Q: What does DD-r²SCAN give for the Te-Sb pair (Te_{Si}–Sb_{Si}) in Si (total magnetization (μB): 0 for q = +1, 1 for q = 0) (remark: it has rearranged away from the named sites; depends on the cell's size; such values missed their lab check)?
A: The photoluminescence linewidth at 0 K for recombination of a conduction-band electron with the defect in charge state +1 is 0.06 eV and the spectral width of the emission at T = 0 K (h⁺ capture, initial q = 0) is 0.07 eV.

Q: What does rev-vdW-DF2 give for Ru(cod)(CO)3 adsorbed on Ru(0001) precovered with 7.5 O per nm² (1.59 nm² cell, cod: 1,5-cyclooctadiene) (remark: a ligand is bound by another atom than usual)?
A: The largest C-O bond length inside the adsorbate is 1.25 angstrom.

Task: estimate the HISS result for Zn_Al near the a-Al2O3/a-InGaZnO4 interface (1.3 Å from interface 2 in a-Al2O3, coordinated by 4 O) (remark: one site in one model; shallow levels aren't counted).
Answer: stable defect charge at EF − EV = 0, with EV that of a-InGaZnO4 0.00 e and most stable charge state when EF lies at the CBM of a-InGaZnO4 -1 e

Q: What does DFT-HSE06 give for the Ga-Ga pair (Ga_{Mg}–Ga_{Mg}) in MgO (charge +1, spin 1/2, about C2v symmetry, nucleus: O with 1 Ga at 2.04 Å and 5 Mg at 2.11 to 2.19 Å, 4.74 Å from the atom with the most spin, mean of 2 alike) (remark: this charge is never the stable one)?
A: The Np↑ − Np↓ in the atom's PAW sphere is 0.002 electrons.

Q: What does DFT (LDA) give for antipolar Pbca-HfO2 with 12.5% of the host cations replaced by lanthanum and 3.12% of the oxygen sites left vacant to compensate (epitaxial constraint: polar phase (111), biaxial strain +2%, orientation of lowest energy for this phase, 1 SQS, Hf28La4O62) (remark: not checked against measurements)?
A: The total energy minus that of the monoclinic film is -23.3 meV per formula unit.

Q: What does optB88-vdW on rev-vdW-DF2 geometries give for an ordered monolayer of the phosphonic acid C11H26NO3P (R-PO(OH)2 → RPO3H* + ½ H2, R = 11-aminoundecyl) on clean Co(0001) (surface density 3.81 molecules per nm², 1 in each cell) (remark: this kind of calculation missed its lab check; such changes were mostly too negative; noisy by about 0.05 eV)?
A: The overlayer-induced change in work function ΔW is -2.40 eV.

Q: What does HSE06-D3(BJ)//r²SCAN+rVV10 give for the reaction C3H8(g) → CH(CH3)2* + H* (dissociative adsorption; CH(CH3)2 goes to the Al adatom and H to the N rest atom) at an adatom and the nearest rest atom (bare Al and bare N) on clean AlN(000-1) surface with aluminum adatoms in a (2×2) arrangement (surface supercell of 1.00 nm²) (remark: r2SCAN+rVV10 missed its lab check on barriers)?
A: The activation barrier relative to the adsorbed state is 1.13 eV, the saddle-point energy relative to the separated reactants is 0.36 eV and the reverse barrier is 2.85 eV.

Task: estimate the HSE06 ΔSCF on r²SCAN+rVV10 geometries result for a surface O atom (bonded to Si, and to Zr of the adsorbate; level with the adsorbate-free surface's top heavy atom) beside reacted Zr(NMe2)4 (turned into C8H25N4Zr (with H from the slab, on O)) on Si0.5Ge0.5(100) with OH and H coadsorbed at the Si and Ge sites, respectively, of every dimer, on alternate sides of the row (surface coverage 0.82 nm⁻²) (remark: its lab check passed, but had no case like this; one random arrangement of the alloy; other products may be lower).
Answer: O 1s BE (vs. E_vac of the adsorbate-free surface, one-point calibration to experiment) 534.59 eV

Task: estimate the r²SCAN+rVV10 result for an unsupported 6-cation-layer HfO2 (001) slab cleaved from the monoclinic P21/c phase ((2×1) surface supercell, unpassivated, 1 Nb_Hf + 1 N_O per 53 Å², dopants in the central layers) (remark: not checked against measurements).
Answer: minimum separation d_min between niobium and nitrogen atoms 1.93 angstrom and mean bond-vector change far from the dopant atoms 0.01 angstrom

Q: What does HSE06//r²SCAN+rVV10 give for diamond(100)-(2×1), with one H on each dimer atom, after replacing 11.9 H per nm² by Cl (cell area 1.01 nm²) (remark: r2SCAN+rVV10 missed its lab check on level shifts)?
A: The shift of the vacuum level from the unmodified surface, relative to the potential deep in the slab is 2.47 eV.

Q: What does r²SCAN on HSE06 geometries give for In-site Ir in cubic In2O3 (charge +3, spin 3/2, on the In site with 6 O at a mean 2.18 Å, about S6 symmetry, nucleus: In with 6 O at 2.12 to 2.29 Å, 6.11 Å from the atom with the most spin, mean of 6 alike) (remark: the isotropic part lacks core polarization)?
A: The Fermi contact hyperfine parameter a of ¹¹⁵In is -3.31 MHz and the anisotropic ¹¹⁵In hyperfine interaction constant b (A∥ = a + 2b) is 0.17 MHz.

Task: estimate the DFT-HSE06 result for Mn_Mo with adjacent adsorbed H in monolayer 2H-MoSe2 without substrate (remark: the same atoms are lower as another defect; a hybrid suits the metal reservoir poorly; a lower bound, as the guest's own compounds aren't counted; not checked against measurements).
Answer: formation energy in charge state 0 under Mo-rich conditions, Mn chemical potential from α-Mn, H chemical potential from H2 gas 2.56 eV and formation energy in charge state 0 under Se-rich conditions, Mn chemical potential from α-Mn, H chemical potential from H2 gas 0.25 eV

Q: What does DFT-PBEsol give for the band of the rock of CH3 bonded to C (mixed with the C-O stretch of O bonded to C and Hf; the 2nd highest in wavenumber of 5 such; 2 modes per cell) at the reacting site after the step O-H* + Hf(OiPr)4 → O-Hf(OiPr)3* + iPrOH on OH-terminated α-cristobalite SiO2(101) with 4.9 single Si-OH groups per nm² (simulation cell of 1.6 nm²) (remark: not checked against measurements; another conformer than in r2SCAN+rVV10; the product may have lower forms)?
A: The integrated IR absorption intensity per cell, polarised along the surface normal is 9.8 km/mol.

Q: What does DFT-r2SCAN give for an O atom (bonded to 1 In, 1 Ga and 2 Zn; 2.91 Å from the defect) at interstitial H (charge -1; as a hydroxyl; nearest metals Zn at 2.4 Å, Zn at 2.5 Å, In at 2.6 Å, Ga at 2.9 Å and Ga at 3.3 Å) in amorphous In-Ga-Zn-O (In:Ga:Zn = 2:3:1) (remark: such values missed their lab check; a learned potential made the glass; metals trap two of the electrons, and in HSE06 such forms are almost never as stable as charge +1; includes a lasting rearrangement of the glass; the sign means little, as η is near 1)?
A: The ¹⁷O C_Q is 1.31 MHz and the quadrupole asymmetry parameter η is 0.98.

Q: What does r²SCAN with half a core hole give for an O atom (neighbours Ga at 1.78 Å (which has 4 O), Ga at 1.79 Å (4 O)) in amorphous In-Ga-O with In:Ga = 1:5 (sample 6, generated by quenching, no defect introduced, smeared by 1 eV, energy axis anchored to the peak position measured for ZnO) (remark: such values missed their lab check; a learned potential made the glass)?
A: The rising-edge energy at 0.25 Mb in the O K-edge absorption spectrum is 531.90 eV, the O K-edge absorption centroid position in the 528–548 eV window is 538.79 eV, the O K-edge XAS peak position (1st of 3 peaks) is 534.9 eV, the position of the 2nd of 3 oxygen K-edge absorption peaks is 538.5 eV and the oxygen K-edge NEXAFS peak position (3rd peak out of 3) is 543.5 eV.

Q: What does ωB97X-D3(BJ) give for the gas-phase reaction IrCl3 + N2H4 → Ir(NH2NH)Cl2 + HCl?
A: The reaction entropy change ΔS at 298 K and a pressure of 1 bar is -37.9 J/(mol K) and the change in zero-point energy on reaction is -6.1 kJ/mol.